Computed values

HSE06 hybrid DFT predicts that Cu3LuS3 (R-3) has a computed minimum direct energy gap of 2.50 eV and a bandgap calculated with spin–orbit coupling (SOC) of 2.49 eV. Experimentally, Cu3LuS3 (trigonal, P-3) has a band gap of 1.5 eV (thermal gap from conductivity).
HSE06 hybrid DFT predicts that CoMgO7P2 (P21/c) has a computed minimum direct energy gap of 4.92 eV.
HSE06 hybrid DFT predicts that Ag2HfRb2Se4 (C222) has a computed minimum direct energy gap of 3.01 eV, a bandgap calculated with spin–orbit coupling (SOC) of 2.55 eV and a computed minimum direct band gap with spin-orbit coupling of 2.99 eV.
HSE06 hybrid DFT gives B11H6NO18 (C2/c) a computed minimum direct energy gap of 7.67 eV and a bandgap calculated with spin–orbit coupling (SOC) of 7.67 eV.
HSE06 hybrid DFT predicts that F2O3V2 (P-1) has a computed minimum direct energy gap of 2.31 eV.
r2SCAN+U gives Cu2F8GdTl (I422) a computed minimum direct energy gap of 2.38 eV and a bandgap calculated with spin–orbit coupling (SOC) of 2.34 eV.
HSE06 hybrid DFT predicts that CdO6Pb2U (P21/c) has a computed minimum direct energy gap of 3.25 eV, a bandgap calculated with spin–orbit coupling (SOC) of 2.99 eV and a computed minimum direct band gap with spin-orbit coupling of 3.02 eV.
HSE06 hybrid DFT predicts that BaIn2Te4 (Cccm) has a computed minimum direct energy gap of 1.84 eV, a bandgap calculated with spin–orbit coupling (SOC) of 1.40 eV and a computed minimum direct band gap with spin-orbit coupling of 1.73 eV.